Q: What does WC give for BaFeO5Sr2 in Immm, No. 71 (remark: doubtful: the k-mesh, or the interpolation on it, may be too coarse)?
A: The net magnetization is 0.31 μB/atom.

Task: estimate the DFT-r2SCAN result for Ni5Sn in Cmmm, No. 65.
Answer: net magnetization 0.33 μB/atom

Q: What does PBEsol+SOC give for AgCd2Fe in P4/mmm, No. 123 (biaxially strained by +1% in the (001) plane)?
A: The net magnetization is 0.62 μB/atom.

Q: What does DFT-HSE06 give for CmNi2 in Fd-3m, No. 227?
A: The net magnetization is 0.00 μB/atom.

Q: What does optB86b-vdW give for Al2Co2Ti in I4/mmm, No. 139?
A: The net magnetization is 0.50 μB/atom.

Task: estimate the DFT-PBEsol result for Mn2V in C2/m, No. 12.
Answer: net magnetization 0.06 μB/atom

Q: What does DFT (LDA) give for Co2Sc3Zn in P4/mmm, No. 123?
A: The net magnetization is 0.00 μB/atom.

Q: What does DFT-PBEsol give for Cl6FeLi in P-1, No. 2?
A: The net magnetization is 0.00 μB/atom.

Task: estimate the WC result for MnIrCoGe in F-43m (at 12 GPa).
Answer: net magnetization 1.25 μB/atom

Q: What does AM05+SOC give for FeOZr3 in Pm-3m, No. 221 (constrained to the Zr3TiO lattice)?
A: The net magnetization is 0.49 μB/atom.

Task: estimate the HISS result for AgCuO10S4 in P-1, No. 2 (constrained to the CuAgSe4O10 lattice).
Answer: net magnetization 0.00 μB/atom

Q: What does r2SCAN+rVV10 give for CaCr4MnSe8 in F-43m, No. 216 (+1% strain along [111], no Poisson relaxation)?
A: The net magnetization is 1.21 μB/atom.

Q: What does r2SCAN+rVV10 give for FeInNbNi in Imm2, No. 44?
A: The net magnetization is 0.51 μB/atom.

Q: What does LDA+U give for F2Mn2OSr2Te2 in I4/mmm, No. 139 (-1.5% uniaxial strain parallel to [110])?
A: The net magnetization is 0.00 μB/atom.

Task: estimate the DFT-HSE06 result for Ge2MnSe4 in R-3m, No. 166 (under an applied pressure of 2 GPa).
Answer: net magnetization 0.55 μB/atom

Q: What does DFT-PBEsol give for MnCo in P4/mmm?
A: The net magnetization is 0.38 μB/atom.